DFT results

| crystal | symmetry | case | functional | remark | result |
|---|---|---|---|---|---|
| free-standing (111) slab of polar orthorhombic (Pca21) Hf0.5Zr0.5O2 with 2 cation layers | - | polar c axis, alternating Hf/Zr planes, 4 × (O → 2 F) per 45 Å² surface cell on each side | r²SCAN+rVV10 | not checked against measurements; it may have no barrier to the lower form; only metastable | mean bond length in cation plane 1 from the P+ surface 2.104 Å; mean bond length in cation plane 2 from the P+ surface 2.089 Å |
| gaseous Ge(OH)3 | - | name: trihydroxogermanium | binary-encounter-Bethe (BEB) theory on Hartree-Fock orbitals with an ωB97M-V threshold | not checked against measurements | σ_ion (total, electron impact, 70 eV) 7.78 Å²; σ_ion (total, electron impact, 100 eV) 7.92 Å²; σ_ion (total, electron impact, 200 eV) 6.70 Å²; σ_ion (total, electron impact, 500 eV) 4.14 Å²; σ_ion (total, electron impact, 1000 eV) 2.56 Å² |
| InGaZnO4 quenched into the amorphous state at 3 K ps⁻¹ | - | Ga atom (bonded to 4 O; 3.41 Å from the defect) at interstitial H (charge -1; as a hydroxyl; nearest metals Ga at 2.4 Å, In at 2.4 Å, Zn at 2.4 Å, In at 2.7 Å and Ga at 3.4 Å) | r²SCAN | not checked against measurements; a learned potential made the glass; metals trap two of the electrons, and in HSE06 such forms are almost never as stable as charge +1; includes a lasting rearrangement of the glass; without the cell's charged background, about 0.2 eV higher per unit of positive charge; with the core hole its sign may differ | Ga 1s BE shift (initial state only) vs. mean Ga BE of the defect-free film 0.13 eV; ΔE_B(Ga 1s, initial state) with respect to the same site in the defect-free cell -0.06 eV |
| normal-density amorphous SiO2 generated by bond switching | - | one H2 molecule, at rest in the deepest energy well of a single cell, centered 2.81 Å from the closest atom of the undisturbed matrix, with a closest contact of 2.57 Å between H and O | r²SCAN+rVV10 | the glass is a bond-switching model | highest harmonic normal-mode frequency of the gas species with the glass network fixed 4350 cm⁻¹; 2nd highest harmonic frequency of the guest (host atoms fixed) 380 cm⁻¹; 3rd highest harmonic vibrational wavenumber of the guest in the rigid glass 330 cm⁻¹; 4th highest harmonic vibrational wavenumber of the guest in the rigid glass 270 cm⁻¹; 5th highest harmonic vibrational wavenumber of the guest in the rigid glass 220 cm⁻¹; 6th highest harmonic vibrational wavenumber of the guest in the rigid glass 150 cm⁻¹ |
| non-crystalline Si3N4 with 4.3 surface NH2 and 4.3 surface NH per square nanometer | - | reaction N-H* + Ru(tmm)(CO)3 → N-Ru(CO)3(tmm·H)* (Ru(tmm)(CO)3 = tricarbonyl(trimethylenemethane)ruthenium) at a full inhibitor layer of butyltrihydroxysilane (bound by Si(nBu)(OH)3 + NH2* → SiC4H11O3* + NH3; 3.4 per nm²), less one molecule per cell,, 1.16 nm² supercell, gas pressure 10 Pa | transition-state theory on optB88-vdW//r²SCAN+rVV10 | not checked against measurements; its edge-sharing tetrahedra may be unusually reactive; one patch of a glass that a learned potential made; the reference layer relaxed to a lower form; the slab has a lower form; with estimated vibrations | log10 of the rate constant from the adsorbed state in s⁻¹ at 250 °C -6.6 |
| the reaction AlH3Cl* → AlH2Cl* + H* on Cu(111) | - | - | harmonic transition-state theory on optB88-vdW//rev-vdW-DF2 | the same calculation in rev-vdW-DF2 missed its lab check on barriers | log10(k_f/s⁻¹) at 200 °C 11.9; log10(k_f/s⁻¹) at 300 °C 12.1; log10(k_f/s⁻¹) at 400 °C 12.2; log10 of the reverse rate constant in s⁻¹ at 300 °C, per site at unit coverages 11.7 |
| gaseous AlHCl⁺ | - | singlet, cation of: chlorohydridoaluminium | ωB97X-D3(BJ) | - | net Hirshfeld charge on the Al atom 1.01 e; net Hirshfeld charge on the H atom -0.02 e; net Hirshfeld charge on the Cl atom 0.00 e |
| amorphous SiOCN with 11% H (modelled as Si40O40N18C10H14) | - | reaction Si-N + H2 → Si-H + H-N of one molecule with one Si-N bond, at one 1.74 Å bond picked for a low transition state, with the attacked Si bonded to 1 O, 1 N and 2 C, and the leaving N to 1 H and 2 Si at angles of 113° and 121° to the bond | rev-vdW-DF2 on r²SCAN+rVV10 geometries | barely checked against measurements; the glass is a bond-switching model; probably about 0.2 eV too low, to judge by coupled cluster on molecules; the highest of 2 saddles | transition state energy E_TS (referenced to the free gas and pristine glass) 1.76 eV; reaction barrier measured from the molecule's most stable state beside the bond 1.90 eV |
| otherwise bare Si(001)-2×1 surface with a full top layer of Sb atoms | - | reaction Ge (adatom) + Sb (top layer) → Ge (top layer) + Sb (adatom) (incorporation of an adatom), slab model with a 2.36 nm² lateral cell | HSE06-D3(BJ)//r²SCAN+rVV10 | not checked against measurements; includes a rearrangement of the surface | ΔE_inc (negative if favourable) 0.29 eV |
| otherwise clean (110)-oriented GaAs surface | - | reaction H* + H* → H2(g) (recombinative desorption) at two bonded surface atoms (Ga-H and As-H), slab model with a 1.35 nm² lateral cell | ωB97M-V//r²SCAN+rVV10 | not checked against measurements | net reaction energy to the desorbed, separated products 0.23 eV; ΔE_rxn (adsorbed products, before desorption) 0.12 eV; desorption energy of the gaseous product 0.11 eV |
| gaseous SiI2 | - | name: diiodosilylene | CCSD(T)//ωB97X-D3(BJ) | not checked against measurements | VEA 1.49 eV; adiabatic electron affinity 1.78 eV; anion VDE 1.84 eV |
| a-Al2O3 slab with 7.2 surface OH per nm² | - | MoO2Cl2 adsorbed on a full inhibitor layer of pyrrole (bound by pyrrole + OH* → C4H4N* + H2O; 2.7 per nm²), less one molecule per cell,, 1.11 nm² supercell, gas pressure 10 Pa | transition-state theory on rev-vdW-DF2//r²SCAN+rVV10 | not checked against measurements; one patch of a glass that a learned potential made; the slab has a lower form; with estimated vibrations | log10 of the equilibrium site occupancy (fraction of sites) by the intact molecule at 400 °C, neglecting reactions -6.1 |
| surface-bound OH on the (111) facet of platinum | - | slab area 1.29 × 10⁻¹⁴ cm² per cell | RPBE//rev-vdW-DF2 | at best metastable in rev-vdW-DF2; lies above a mixture of thinner and denser layers in rev-vdW-DF2 | E_f per adsorbate at 4.7 nm⁻² (average, referenced to H2O(g) and H2(g)) 0.92 eV |
| β-Ga2O3:Ce (C2/m) with [Ce] = 1.6×10²¹ cm⁻³ (4.17% of the Ga sites) | - | periodic neutral impurity centers of C_1h symmetry, 6 O in the first coordination shell, pristine r2SCAN lattice vectors, non-SOC calculation | TASK on r²SCAN geometries | not checked against measurements; dopant states pin the Fermi level, so the carrier count is an estimate | mean energy of the minority-spin Ce f level in the conduction band (above the valence band edge) 6.35 eV; bottom of the minority-spin Ce f level in the conduction band (above the valence band edge) 6.13 eV; top of the minority-spin Ce f level in the conduction band (above the valence band edge) 6.82 eV; filling of the minority-spin Ce f level in the conduction band 0.0 %; share on Ce of the minority-spin Ce f level in the conduction band 89 % |
| gas-phase ion-pair formation e⁻ + GeH2(iPr) → GeH(iPr)⁺ + H⁻ + e⁻ | - | - | r²SCAN-D4//ωB97X-D3(BJ) | not checked against measurements | E_th (thermochemical, 0 K) 9.65 eV |
| diamond cubic Si | Fd-3m | Fe on Si's site, charge 0, spin 2, about Cs symmetry, nucleus: Si with 3 Si at 2.34 to 2.36 Å and 1 Fe at 2.44 Å, 2.44 Å from the atom with the most spin | DD-PBE0 on HSE06 geometries | rough, as it's sensitive to the k-mesh; the isotropic part lacks core polarization | A_iso(²⁹Si) 9.07 MHz; ²⁹Si anisotropic HFCC A_aniso (A∥ = A_iso + 2A_aniso) 1.84 MHz |
| amorphous Ga-Zn oxide (Ga:Zn = 1:1) | - | O atom (bonded to 1 Ga and 2 Zn; 3.27 Å from the defect) at an O vacancy holding one H (charge -1; as H on metal; the missing O was bonded to 2 Ga and 2 Zn; nearest metals Ga at 1.3 Å, Zn at 1.8 Å, Zn at 2.1 Å, Zn at 3.2 Å and Zn at 3.4 Å) | r²SCAN | such values missed their lab check; a learned potential made the glass; metals trap two of the electrons, and in HSE06 such forms are almost never as stable as charge +1 | oxygen-17 quadrupolar coupling C_Q 4.04 MHz; asymmetry parameter η of the electric field gradient tensor 0.41 |
| surface reaction cyclo[C(CHCH3)CHCHCHCHCH](ads) → cyclo[C(CHCH2)CHCHCHCHCH](ads) + H(ads) on Mo(321) | - | - | r²SCAN+rVV10//rev-vdW-DF2 | not checked against measurements | ΔE_rxn (species adsorbed separately) -0.61 eV |
| the reaction Mo(PF3)6(g) + 2 SiH3CH3(g) → MoSi2(s) + 6 PF3(g) + 2 H2(g) + 2 CH4(g) | - | - | ωB97M(2) with measured sublimation enthalpies and rev-vdW-DF2's formation energy of the solid | the same calculation in ωB97M-V missed its lab check | ΔH_r at 298 K 0.83 eV |
| atomic F adsorbed on hydroxylated monoclinic HfO2(-111), with 2.3 terminal OH and 2.3 bridging OH per nm² | - | coverage of 0.76 nm⁻² | r²SCAN+rVV10 | - | shortest bond from adsorbate F to surface Hf 2.03 Å; minimum H-bond length, surface O-H···F (H···acceptor distance) 1.65 Å |
| P21/c HfO2 with 12.5% of the cations replaced by Lu and 12.5% by Ta | - | fully relaxed, single Hf24Lu4Ta4O64 SQS | r²SCAN+rVV10 | - | mean Lu charge state from Bader partitioning, positive for electron loss 2.21 e; mean Hf charge state from Bader partitioning, positive for electron loss 2.72 e; mean Ta charge state from Bader partitioning, positive for electron loss 3.03 e; mean O charge state from Bader partitioning, positive for electron loss -1.35 e |
| aqueous reaction of H2O2 with GeH(GeH3)(OH)-GeH3 (a model cluster for germanium) that oxidizes the Ge–Ge bond | - | microsolvated by 3 additional waters, etchant at 1 mol L⁻¹, alternative to the lowest-energy path found, oxidation in a single step | ωB97M-V/C-PCM//B3LYP-D4 | this method missed its lab check; probably too high, as this functional overestimates saddles with a long O-O bond; ωB97M-V's barriers for Ge and SiGe are far above those from measured etch rates | Gibbs free energy barrier at 25 °C (largest rise from the reactants or any preceding minimum) 159.3 kJ mol⁻¹ |
| cubic ruthenium monoaluminide | Pm-3m | freestanding (111) thin film (t = 0.78 nm), 9 atomic layers thick, Al-terminated top and bottom, top side covered with 6.5 ordered F adatoms per nm², current in the [1-21] direction at 300 K | r²SCAN | not checked against measurements | ballistic conductance per width G/W at -0.2 eV relative to the Fermi level 6.34 G₀/nm; ballistic conductance per width G/W at -0.1 eV relative to the Fermi level 5.52 G₀/nm; ballistic conductance per width G/W at +0.1 eV relative to the Fermi level 6.08 G₀/nm; ballistic conductance per width G/W at +0.2 eV relative to the Fermi level 5.95 G₀/nm |
| bare C54-TiSi2(001) | - | surface Ti atom (bonded to 2 H and 8 Si, and to C of the adsorbate; level with the adsorbate-free surface's top heavy atom) beside reacted Sn(NMe2)4 (split into C2H6NSn (on Si and Ti), 2 × C2H6N (on Ti) and C2H6N (on Si)), coverage 0.64 per nm² | RPBE ΔSCF on r²SCAN+rVV10 geometries | its lab check passed, but had no case like this; the thin slab distorts; the surface is metastable, as it has a lower form; other products may be lower | Ti 2p3/2 binding energy shift relative to the substrate peak 0.46 eV |